{"formula": "Lu4CuTe8", "sg": "Pm", "xc": "r2SCAN+rVV10", "magnetic moment per atom [Bohr magnetons per atom]": 0.00}
{"formula": "Al4SrO7", "sg": "C2/c", "xc": "r²SCAN", "density [g/cc]": 3.25, "energy above the lowest-energy combination of other phases [meV/atom]": 12, "E_coh [eV per atom]": 6.32, "measured": "Al4SrO7 (β, orthorhombic, Cmme): density 4.84 g/cm³ (single crystal, X-ray density, phase prepared at high pressure)"}
{"formula": "La3Ge2Br3", "sg": "C2/m", "xc": "r2SCAN+rVV10", "density [g/cc]": 5.59, "energy above the lowest-energy combination of other phases [meV/atom]": 33, "E_coh [eV per atom]": 4.80, "DOS at the Fermi level [per eV per atom]": 0.29}
{"formula": "YLuSb2", "sg": "P4/mmm", "xc": "PBEsol", "intrinsic (phonon-limited) resistivity along the easy transport direction at room temperature [uOhm cm]": 18.44, "maximum-to-minimum directional resistivity ratio": 1.20, "phonon-limited electrical resistivity at 77 K from the Ziman formula [uOhm cm]": 3.46, "phonon-limited temperature coefficient of resistivity α (300 K) [% per K]": 0.36, "τ_Drude(300 K) [fs]": 35.6, "DFT-PBEsol intraband plasma frequency [eV]": 2.57}
{"formula": "Ga3NiEr2", "sg": "Cm", "xc": "r²SCAN", "ΔHf [eV per atom]": -0.71}
{"formula": "HgMoNbZr2", "sg": "I4mm", "xc": "r2SCAN+rVV10", "density [g/cc]": 9.69, "E_coh [eV per atom]": 5.25, "DOS at the Fermi level [per eV per atom]": 0.897}
{"formula": "hexagonal Ge2Sb2TeSe4", "sg": "P-3m1", "xc": "r2SCAN+D4", "V/N [A^3/atom]": 25.9}
{"formula": "ZrPoO4", "sg": "C2/c", "xc": "r²SCAN", "V/N [A^3/atom]": 12.9}
{"formula": "Ca2Pd2Cd", "sg": "Immm", "xc": "r²SCAN", "lowest principal value of ρe-ph at room temperature from the r2SCAN functional [uOhm cm]": 5.88, "resistivity anisotropy ρ_max/ρ_min (r2SCAN)": 1.79, "phonon-limited resistivity at 77 K from the Ziman formula (r2SCAN) [uOhm cm]": 1.58, "temperature coefficient of the phonon-limited resistivity at room temperature in r2SCAN [% per K]": 0.349, "Drude relaxation time at room temperature (r2SCAN) [fs]": 22.1, "ħω_p (r²SCAN) [eV]": 5.21}
{"formula": "BeRu2Ti", "sg": "Fm-3m", "xc": "PBE", "ΔHf [eV per atom]": -0.38}
{"formula": "Zr3In2Pb3C2", "sg": "R-3m", "xc": "r²SCAN", "V/N [A^3/atom]": 21.4}
{"formula": "ThTe2I2", "sg": "C2/m", "xc": "HSE06", "calculated bandgap energy [eV]": 1.18}